First-principles data

formula  space group  system  functional  remark  result
ordered CsTe₀.₅Se₀.₅S₂  P1, no. 1  -  r2SCAN  doubtful  orientationally averaged electronic relative permittivity ε_r,∞ 6.811; long-wavelength refractive index n_∞ averaged over polarisation directions 2.610
ZrTaC₂  P-3m1, no. 164  superlattice, 3/3 stacking  PBEsol  -  cell volume per atom 11.8 Å^3/atom
ordered Ba₀.₅Sr₀.₅NiZnSi₂  C222, no. 21  -  r2SCAN  -  near-Fermi-level density of states (DOS, window half-width ≈ 0.4 eV) 0.474 states/eV per atom
NbMoAs2  Pc  2 + 2 superlattice  PBEsol  -  θ_D from elastic constants 448.4 K